Simulation summary

Within PBEsol, phosphorus incorporated on the nitrogen sublattice in Y$_9$In$_3$N$_2$ (P$\bar{3}$m1) (1 in 4) is found to have an electronic DOS in a window of about ±0.4 eV centered on the Fermi energy of 0.678 states/eV per atom.
Tin incorporated on the antimony sublattice in In$_4$GaP$_3$Sb$_2$ (F222) (1 in 6) was studied in optB88-vdW (remark: doubtful: it includes the strain energy of another functional's geometry), where its energy of substitution equals 0.68 eV.
Within r²SCAN, a neutral palladium antisite on the silver site in FePd$_9$Ag$_2$ (P4/mmm) (24-atom cell) is found to have an electronic DOS in a window of about ±0.4 eV centered on the Fermi energy of 0.888 states/eV per atom, a spin polarization near E$_F$ of -27.14 %, a total spin moment per cell of 12.09 μ_B and a largest atomic spin magnetic moment of 3.619 μ_B.
The (110) surface of YZr2Zn (P4mm) (9.3 Å film) was studied in PBEsol, where its work function φ equals 3.55 eV.
K$_3$ScH$_6$ (C2/m) was studied in r2SCAN+rVV10, where its harmonic mean of the directional hole effective masses equals 1.806 m_e.
Within PBEsol+DMFT, Ti3CrN4 (Pmmm) is found to have a largest persistent d-electron local moment in the paramagnet of 2.138 μ_B and a maximum short-time (τ = 0) d-shell moment of 2.592 μ_B.
Gold incorporated on the palladium sublattice (next to 3 Ir and 9 Pd) in Ir$_2$Pd$_3$ (R$\bar{3}$m) (1 in 21) was studied in r²SCAN, where its unit cell dimension a equals 2.747 Å, its cell parameter along the c axis equals 33.62 Å, its average nearest-neighbor distance at the 12-coordinate dopant site equals 2.776 Å and its volumetric strain based on volume per atom equals 0.483 %.
Cobalt incorporated on the palladium sublattice (site 1 of 4) in Pd$_{13}$Al$_9$ (P$\bar{3}$m1) (1 in 26) was studied in SCAN+rVV10, where its electronic DOS in a window of about ±0.4 eV centered on the Fermi energy equals 0.359 states/eV per atom, its spin polarization near E$_F$ equals -19.15 %, its total spin moment per cell equals 2.192 μ_B and its largest atomic spin magnetic moment equals 2.139 μ_B.
Within EAM (force field), Ni$_3$PtAg$_2$Cu$_2$Al$_8$ (Fmm2) is found to have a shear sound speed (polycrystalline) of 2.330 km/s and a Debye temperature Θ$_D$ from the average sound velocity of 316.0 K.
Within r²SCAN, the (11$\bar{2}$0) surface plane of BiGaO$_3$ (R$\bar{3}$) (5.2 Å film) is found to have an average nearest-neighbor distance ⟨d$_{NN}$⟩ of 1.889 Å, a height difference between the highest and lowest nuclei in the film of 4.822 Å and a minimum nearest-neighbour distance of 1.783 Å.
A neutral vacant zinc site (4-fold site) in Sr$_2$Ag$_4$Zn$_3$In (P$\bar{4}$m2) (30-atom cell, from the pure elements) was studied in OFR2 (remark: doubtful: it includes the strain energy of another functional's geometry), where its formation enthalpy equals 0.76 eV.
Sr2Te5Se (Cmm2) was studied in AM05, where its cell volume per atom equals 31.5 Å^3/atom.
Ga$_3$InAs$_3$Sb (Cm) was studied in PET-MAD-S 1.6 (machine-learned potential), where its cell volume per atom equals 25.7 Å^3/atom.
The (0001) surface of Ru2Co (P-3m1) (6.3 Å film) was studied in MS-B86bl (remark: doubtful: it includes the strain energy of another functional's geometry), where its surface energy γ equals 2.53 J m⁻².
Lithium incorporated on the silver sublattice in ScPt$_2$Ag (I4/mmm) (1 in 8) was studied in SG4, where its energy of substitution equals -0.46 eV.
A neutral aluminum antisite on the phosphorus site in SrAl$_2$P$_2$ (P6$_3$/mmc) (40-atom cell) was studied in MVS (remark: doubtful: the moment doesn't fit the electron count, so bands are partly filled on this k-mesh), where its total spin moment per cell equals 1.829 μ_B and its largest atomic spin magnetic moment equals 0.173 μ_B.
Within r²SCAN, the (1 0 0) surface plane of CaRh$_2$GaSi (P4/nmm) (6.2 Å film) is found to have a work function φ of 4.17 eV.
Within HSE06, a neutral vacant zirconium site (8-fold site) in Zr$_5$Sn$_3$N (P6$_3$/mcm) (36-atom cell, from the pure elements) (remark: doubtful: it includes the strain energy of another functional's geometry) is found to have a formation enthalpy of 2.12 eV.
Within r2SCAN+D3(BJ)-ATM, a neutral vacant titanium site in TiP$_2$S$_6$ (R3) (36-atom cell, from the pure elements) is found to have a formation enthalpy of 8.84 eV.
Within r²SCAN, the (110) surface of SrCaAuAl (Amm2) (10.9 Å film) is found to have an average nearest-neighbor distance ⟨d$_{NN}$⟩ of 2.873 Å, a height difference between the highest and lowest nuclei in the film of 9.663 Å and a minimum nearest-neighbour distance of 2.504 Å.
CaCu6O8 (Fm-3m) was studied in HSE06, where its electronic DOS in a window of about ±0.4 eV centered on the Fermi energy equals 0.348 states/eV per atom.
The (0 1 0) surface plane of CaAgGe$_2$ (P2$_1$/m) (8.5 Å film) was studied in PBEsol, where its surface energy γ equals 0.85 J m⁻².
NbMoAs3 (Cm) was studied in HSE06, where its electronic DOS in a window of about ±0.4 eV centered on the Fermi energy equals 0.339 states/eV per atom.
The (11$\bar{2}$0) surface plane of LuTlPo$_2$ (R$\bar{3}$m) (13.2 Å film) was studied in HSE06, where its calculated band gap E$_g$ equals 1.40 eV.
Within r2SCAN+D3(BJ), Zr$_3$SSe$_3$Te$_2$ (Cm) (remark: doubtful: the gap is so narrow that the bands may be crossed or inverted) is found to have a calculated band gap E$_g$ of 0.06 eV.
Within r2SCAN+rVV10, nitrogen incorporated on the oxygen sublattice (next to 2 Sb and 1 Sc) in ScSbO$_4$ (C2/c) (1 in 16) is found to have a total spin moment per cell of 1 μ_B and a largest atomic spin magnetic moment of 0.700 μ_B.
Silicon incorporated on the germanium sublattice in LaIr$_2$Ge (I4$_1$/amd) (25% Si) was studied in rSCAN, where its electronic DOS in a window of about ±0.4 eV centered on the Fermi energy equals 0.370 states/eV per atom.
A slab model of the (110) surface of Y$_3$Pt$_2$Ni (about 12 Å thick ({110} on the underlying cubic axes), with Co for the outermost Pt) was studied in HSE03, where its work function φ equals 3.27 eV.
The (010) surface of B4NP2As (Cm) (6.1 Å film) was studied in LDA, where its CBM depth below vacuum equals 4.70 eV.
Ag$_2$Cu$_2$Al (P3m1) was studied in optB88-vdW, where its electronic DOS in a window of about ±0.4 eV centered on the Fermi energy equals 0.269 states/eV per atom.
Within r2SCAN+rVV10, CoPtNi$_2$Si$_5$ (P3m1) is found to have a cell volume per atom of 13.2 Å^3/atom.
Ga$_4$AlAs$_4$Sb (R3m) was studied in PBEsol0, where its calculated width of the largest electronic gap close to E$_F$ equals 1.079 eV and its calculated highest occupied to lowest unoccupied eigenvalue gap equals 1.079 eV.